DFT results

With rev-vdW-DF2, we obtain for subsurface N interstitial in Rh(110) (areal nitrogen concentration 1.6 nm⁻², lowest-energy configuration with the atom in the first 2.15 Å below the surface) a largest displacement of a host atom of 0.89 Å and a strain energy of the host lattice of 1.32 eV.
Calculations on subsurface O interstitial in Cu(110) (areal oxygen concentration 1.8 nm⁻², lowest-energy configuration with the atom in the first 2.15 Å below the surface) with rev-vdW-DF2 yield a largest displacement of a host atom of 0.41 Å and a strain energy of the host lattice of 0.78 eV.